PET-MAD-S 1.6 (machine-learned potential) predicts that cesium lead hydride (CsPbH) in P21/m has an energy of formation of -0.26 eV per atom.
HSE06+D3 gives ZnGa2S4 in P-3m1 (at 4 GPa) a calculated band gap of 1.83 eV.
r²SCAN gives the Al-Ni-Pt compound Al3NiPt in P3m1 a lattice constant a of 4.114 Å, a lattice constant c of 5.045 Å, a density of 7.518 g/cm³ and a mean distance to the nearest neighbour of 2.472 Å.
MS0 gives Ag2Sb2MnTe6 in C2/m a net moment of 0.35 μB per atom.